Simulation summary

crystal & case & method & remark & NQCC C_Q for ¹⁷O [MHz] & electric field gradient asymmetry parameter \\
\hline
a-InGaZnO4 (low density, 4.75 g/cc) & O atom (bonded to 1 In, 1 Ga and 1 Zn; 3.65 Å from the defect) at interstitial H (charge -1; as a hydroxyl; nearest metals Zn at 2.5 Å, Zn at 2.5 Å, Zn at 3.2 Å, Ga at 3.6 Å and In at 3.6 Å) & r2SCAN & such values missed their lab check; a learned potential made the glass; metals trap two of the electrons, and in HSE06 such forms are almost never as stable as charge +1 & 4.22 & 0.25 \\